Simulation summary

Within PBE0-D4//rev-vdW-DF2, solid Cr(acac)3 (molecular crystal, space group P21/c, 4 formula units per primitive cell) (remark: the same calculation in rev-vdW-DF2 missed its lab check on differences between like compounds) is found to have a static sublimation energy (no vibrations) of 131.3 kJ/mol, a sublimation enthalpy at 298 K of 126.4 kJ/mol and a D4 dispersion part of the static sublimation energy of 140.0 kJ/mol.
Within PBE0-D4//rev-vdW-DF2, solid Al2(C12H22N2Si2)(Me)4 (C12H22N2Si2 has SMILES C[Si](C)(C)[N-]c1ccccc1[N-][Si](C)(C)C) (molecular solid, P2/c, 2 f.u. per primitive cell) (remark: the same calculation in rev-vdW-DF2 missed its lab check on differences between like compounds) is found to have a static sublimation energy (no vibrations) of 104.1 kJ/mol, a sublimation enthalpy at 298 K (estimated as the static energy minus 2RT) of 99.2 kJ/mol and a D4 dispersion part of the static sublimation energy of 123.6 kJ/mol.
Within r2SCAN+rVV10//rev-vdW-DF2, crystalline BCl3 (molecular solid, P63/m, 2 f.u. per primitive cell) (remark: the same calculation in rev-vdW-DF2 missed its lab check on differences between like compounds) is found to have a static sublimation energy (no vibrations) of 41.6 kJ/mol and a sublimation enthalpy at 298 K of 36.7 kJ/mol.
the sublimation 1/2 Cu2(C10H22N3)2(s) → CuC10H22N3(g) (C10H22N3 has SMILES CC(C)N=C([N-]C(C)C)NC(C)C) (molecular solid, C2/c, 2 f.u. per primitive cell) was studied in rev-vdW-DF2 (remark: this method missed its lab check on differences between like compounds; this functional's sublimation energies depend on the pseudopotentials), where its static sublimation energy (no vibrations) equals 295.1 kJ/mol and its sublimation enthalpy at 298 K (estimated as the static energy minus 2RT) equals 290.1 kJ/mol.
solid Cu(C9H15N2)2 (C9H15N2 has SMILES CCN=C(C)C=C1CCC[N-]1) (molecular solid, C2/c, 2 f.u. per primitive cell) was studied in r2SCAN+rVV10//rev-vdW-DF2 (remark: the same calculation in rev-vdW-DF2 missed its lab check on differences between like compounds), where its static sublimation energy (no vibrations) equals 143.2 kJ/mol and its sublimation enthalpy at 298 K equals 139.5 kJ/mol.
the sublimation In2(C2H6NO)2(Me)4(s) → In2(C2H6NO)2(Me)4(g) (C2H6NO has SMILES CN(C)[O-]) (molecular crystal, space group P21/c, 2 formula units per primitive cell, hypothetical packing copied from the Ga analogue) was studied in r2SCAN+rVV10//rev-vdW-DF2 (remark: the same calculation in rev-vdW-DF2 missed its lab check on differences between like compounds; the real compound may be bridged, and far less volatile), where its static sublimation energy (no vibrations) equals 114.7 kJ/mol and its sublimation enthalpy at 298 K equals 109.8 kJ/mol.
Within r2SCAN-D4//rev-vdW-DF2, the sublimation 1/2 Cu2(C14H25N2O)2(s) → CuC14H25N2O(g) (C14H25N2O has SMILES COC(=NC1CCCCC1)[N-]C1CCCCC1) (molecular solid, P21/c, 2 f.u. per primitive cell) (remark: the same calculation in rev-vdW-DF2 missed its lab check on differences between like compounds) is found to have a static sublimation energy (no vibrations) of 345.7 kJ/mol and a sublimation enthalpy at 298 K of 339.8 kJ/mol.
Within PBE0-D4//rev-vdW-DF2, the sublimation Ga2(dmae)2Cl4(s) → Ga2(dmae)2Cl4(g) (molecular crystal, space group P21/c, 2 formula units per primitive cell) (remark: the same calculation in rev-vdW-DF2 missed its lab check on differences between like compounds) is found to have a static sublimation energy (no vibrations) of 139.5 kJ/mol, a sublimation enthalpy at 298 K of 134.3 kJ/mol and a D4 dispersion part of the static sublimation energy of 120.0 kJ/mol.
Within r2SCAN-D4//rev-vdW-DF2, the sublimation Zn2(C10H24N3O)2(Et)2(s) → Zn2(C10H24N3O)2(Et)2(g) (C10H24N3O has SMILES CN(C)CC([O-])(CN(C)C)CN(C)C) (molecular solid, space group: P-1, formula units per primitive cell: 1) (remark: the same calculation in rev-vdW-DF2 missed its lab check on differences between like compounds) is found to have a static sublimation energy (no vibrations) of 156.9 kJ/mol, a sublimation enthalpy at 298 K of 153.9 kJ/mol and a D4 dispersion part of the static sublimation energy of 104.8 kJ/mol.
Within rev-vdW-DF2, solid C14H36N8Si (SMILES CN(C)C(=N[Si](N=C(N(C)C)N(C)C)(N(C)C)N(C)C)N(C)C) (molecular solid in P21/c, primitive cell of 4 formula units, assumed to pack like the corresponding germanium compound) (remark: this method missed its lab check on differences between like compounds; this functional's sublimation energies depend on the pseudopotentials) is found to have a static sublimation energy (no vibrations) of 134.3 kJ/mol, a sublimation enthalpy at 298 K (estimated as the static energy minus 2RT) of 129.3 kJ/mol, an energy to separate the crystal into unrelaxed molecules of 144.0 kJ/mol and an energy change of a free molecule on relaxing from its shape in the crystal of -9.7 kJ/mol.
Within PBE0-D4//rev-vdW-DF2, the sublimation Ga2(hmds)2(C7H17N2)2H2(s) → Ga2(hmds)2(C7H17N2)2H2(g) (C7H17N2 has SMILES CN(C)CC(C)(C)C[NH-]) (molecular solid, P21/c, 2 f.u. per primitive cell) (remark: the same calculation in rev-vdW-DF2 missed its lab check on differences between like compounds) is found to have a static sublimation energy (no vibrations) of 153.5 kJ/mol, a sublimation enthalpy at 298 K (estimated as the static energy minus 2RT) of 148.5 kJ/mol and a D4 dispersion part of the static sublimation energy of 182.9 kJ/mol.
solid Al(C11H13N2O)(Me)2 (C11H13N2O has SMILES CC([O-])=CC(C)=NCc1ccccn1) (crystal of discrete molecules packed in Pnma, primitive cell of 4 f.u.) was studied in rev-vdW-DF2 (remark: this method missed its lab check on differences between like compounds; this functional's sublimation energies depend on the pseudopotentials), where its static sublimation energy (no vibrations) equals 120.0 kJ/mol, its sublimation enthalpy at 298 K (estimated as the static energy minus 2RT) equals 115.1 kJ/mol, its energy to separate the crystal into unrelaxed molecules equals 135.3 kJ/mol and its energy change of a free molecule on relaxing from its shape in the crystal equals -15.2 kJ/mol.